DFT results

Within HISS, near-interfacial V_O defect with one S atom added, a-HfO2 on a-In3GaZn2O8 (0.1 Å deep in a-HfO2, measured from interface 1) (remark: one site in one model; a metastable level in HSE06; the glass itself may hold the carrier; includes a wider rearrangement of the stack; the same calculation in HSE06 missed its lab check) is found to have a transition level above valence band of amorphous In3GaZn2O8 (+4/+3) of 2.28 eV and a transition level above valence band of amorphous In3GaZn2O8 (+2/+1) of 2.86 eV.